Calculated properties

[HSE06 on r2SCAN geometries] amorphous In-Zn oxide (In:Zn = 1:2), O atom (bonded to 1 In and 3 Zn; 3.13 Å from the defect) at an O vacancy with one H 4.2 Å away (charge -1; as H on metal; the missing O was bonded to 2 In and 2 Zn; the metals nearest to the vacant site are In at 1.6 Å, Zn at 2.0 Å, Zn at 2.5 Å, In at 3.1 Å and Zn at 3.3 Å) (remark: such values missed their lab check; a learned potential made the glass; it may ionize in a larger cell; metals trap two of the electrons, and in HSE06 such forms are almost never as stable as charge +1): ¹⁷O quadrupole coupling C_Q (eQV_zz/h) = -2.51 MHz
[r2SCAN] zinc-blende GaAs (F-43m), vacancy of As next to interstitial H, charge +2, C3v symmetry, local vibrational mode: the highest of 2, mainly a stretch of Ga-H: harmonic vibrational frequency = 1641 cm⁻¹, harmonic wavenumber for a supercell of 64 lattice sites with single-k-point sampling = 1626 cm⁻¹, wavenumber ν̃ in the harmonic approximation for ²H on the defect's H site = 1169 cm⁻¹
[r2SCAN+rVV10] a free-standing (010) film of 6 cation layers cut from polar orthorhombic (Pca21) ZrO2, polar axis c, with 4 H2O taken up on each face per 27 Å² cell (remark: not checked against measurements): average net cation charge from Bader analysis in cation layer 1 from the surface, mean of both surfaces = 2.69 e, average net cation charge from Bader analysis in cation layer 2 from the surface, mean of both surfaces = 2.68 e, average net cation charge from Bader analysis in cation layer 3 from the surface, mean of both surfaces = 2.68 e
[PBEsol ΔSCF on r2SCAN+rVV10 geometries] α-cristobalite SiO2(101) with 4.9 Q³ silanols/nm², C atom (in a molecule with no bond to the surface; bonded to 3 H and C; C-C 1.51 Å; one of 3 alike) of intact adsorbed Zr(NEtMe)4, adsorption density 0.61 nm⁻² (remark: its lab check passed, but had no case like this; at best metastable, as a reacted form is lower): C 1s BE (vs. E_vac of the adsorbate-free surface, one-point calibration to experiment) = 289.84 eV
[BEEF-vdW on rescaled rev-vdW-DF2 geometries] subsurface N interstitial in Mo(111), most favorable subsurface site in the top 2.15 Å for the most weakly adsorbed atom at a coverage of 5.8 N atoms per nm² (3 per supercell), the rest left on the surface (remark: the same calculation in rev-vdW-DF2 missed its lab check on pure metals): E − E(N on surface) = 1.34 eV
[r2SCAN] indium gallium oxide (amorphous, 2 In per 1 Ga), O atom (bonded to 4 In; 2.97 Å from the defect) at an O vacancy holding one H (charge +1; as H on metal; the missing O was bonded to 4 In; nearest metals In at 2.0 Å, In at 2.3 Å, In at 2.4 Å, In at 2.5 Å and In at 3.3 Å) (remark: such values missed their lab check; a learned potential made the glass; includes a lasting rearrangement of the glass): ¹⁷O quadrupole coupling C_Q (eQV_zz/h) = -3.43 MHz, η (EFG) = 0.68
[LAK on r2SCAN geometries] amorphous In-Zn oxide (In:Zn = 2:1), In atom (bonded to 5 O; to 6 O without the defect; 2.43 Å from the defect) at an O vacancy with one H 2.5 Å away (charge -1; as H on metal; the missing O was bonded to 4 In; the metals nearest to the vacant site are In at 1.6 Å, In at 1.9 Å, In at 2.4 Å, In at 2.6 Å and Zn at 3.6 Å) (remark: such values missed their lab check, which had only other elements; a learned potential made the glass; it may ionize in a larger cell; metals trap two of the electrons, and in HSE06 such forms are almost never as stable as charge +1): ¹¹⁵In NMR quadrupolar coupling parameter C_Q = -58 MHz
[HSE06-D3(BJ)//r2SCAN+rVV10] otherwise H-terminated 4H-SiC(11-20), reaction H(g) + SiH2Cl* → SiH2* + HCl(g) (abstraction by a radical) at a surface Si atom, co-adsorbed H on an adjacent C, slab supercell with 1.07 nm² surface area per side (remark: not checked against measurements; the reference surface relaxed to a lower form): E_ads before reaction (negative = bound) = -0.01 eV, reaction energy after desorption of the gaseous product, relative to the separated reactants = 0.07 eV
[harmonic transition-state theory on rev-vdW-DF2] the reaction Ru(Me-amd)* → Ru* + Me-amd* on Al/Ru-terminated RuAl(110), Me-amd: N,N'-dimethylacetamidinate (remark: this method missed its lab check on barriers): base-10 logarithm of the forward reaction rate constant in s⁻¹ at 200 °C = 4.2, base-10 logarithm of the forward reaction rate constant in s⁻¹ at 300 °C = 5.4, base-10 logarithm of the forward reaction rate constant in s⁻¹ at 400 °C = 6.3, base-10 logarithm of the per-site reverse rate constant in s⁻¹ at 300 °C and unit coverages = 7.9
[r2SCAN+rVV10] clean Si(001)-(2×1) surface, εxx = εyy = +1.5%, neutral Al atom on Si's site, 2.44 nm² slab cell (remark: a bare dimer is flat rather than buckled in some state; on this stretched face a flat dimer may be lower): average Al–host bond length in the topmost atomic layer = 2.42 Å, mean distance from Al in the second atomic layer to its bonded host neighbours = 2.48 Å, ⟨d(Al–host)⟩, layer 3, between dimer rows = 2.45 Å, mean host–Al bond length for substitutional Al in the third atomic layer under a dimer row = 2.68 Å, mean Al–host bond length in the fourth atomic layer (between the dimer rows) = 2.46 Å, mean Al-host bond distance (Al in the 6th atomic layer) = 2.44 Å
[DD-PBE0 on HSE06 geometries] antiferrodistortive SrTiO3, Au_Ti center, charge -2, spin 1/2, about C1 symmetry, nucleus: O with 1 Ti at 1.84 Å, 1 Au at 2.10 Å and 4 Sr at 2.59 to 2.97 Å, 2.1 Å from the atom with the most spin, mean of 4 alike (remark: this charge is never the stable one; some of the distortion may be the host's own): ¹⁷O Fermi contact term = -76.8 MHz, A_dip(¹⁷O) (A∥ = A_iso + 2A_dip) = -14.0 MHz, quadrupolar coupling constant χ of oxygen-17 = -3.70 MHz, spin density integrated over the atom's Voronoi cell = 0.087 electrons
[binary-encounter-Bethe (BEB) theory on G0W0 levels//ωB97X-D3(BJ)] gaseous ZnCl(NH2), name: amidochlorozinc (remark: not checked against measurements): k_ion (Maxwellian electrons, kBT = 2 eV) = 2.1e-16 m³/s, k_ion (Maxwellian electrons, kBT = 3 eV) = 1.8e-15 m³/s, k_ion (Maxwellian electrons, kBT = 5 eV) = 1.2e-14 m³/s, k_ion (Maxwellian electrons, kBT = 10 eV) = 6.1e-14 m³/s
[PBEsol ΔSCF on r2SCAN+rVV10 geometries] bare Ta(110), C atom (in C5H5Ru; bonded to H, 2 C and Ru; one of 5 alike) of the adsorbed product of the step RuCp2 → Ru(C5H5)* + C5H5*, coverage 0.81 per nm² (remark: not checked against measurements; the product may have lower forms): C 1s core-level shift relative to C bonded to H, 2 C and Ru in gas-phase RuCp2 (adsorbate-free surface's work function added) = -0.99 eV
[ωB97M-V/C-PCM//B3LYP-D4] hydrolysis of the Ge-Ge bond in Ge(GeH3)(OH)2-GeH3 (a cluster model of germanium) in aqueous solution, cluster-continuum, 1 added explicit waters, pure H2O, direct pathway without adduct intermediate (remark: this method missed its lab check; the change with temperature is unreliable; ωB97M-V's barriers for Ge and SiGe are far above those from measured etch rates): log10 of the pseudo-first-order Eyring rate constant per bond in s⁻¹ at 80 °C in pure water = -10.9, log10 of the pseudo-first-order Eyring rate constant per bond in s⁻¹ at 160 °C in pure water = -7.8
[DD-PBE0 on HSE06 geometries] HfSiO4 (I41/amd), Al on Si's site next to P on Si's site, charge +1, spin 1/2, about Cs symmetry, nucleus: Al with 4 O at 1.70 to 1.81 Å, part of the defect, 1.81 Å from the atom with the most spin: spin density integrated over the atom's Voronoi cell = -0.005 electrons
[r2SCAN with HSE06 band edges] MgAl2O4 spinel (Fd-3m), Re on Al's site: lowest stable charge state = -2 e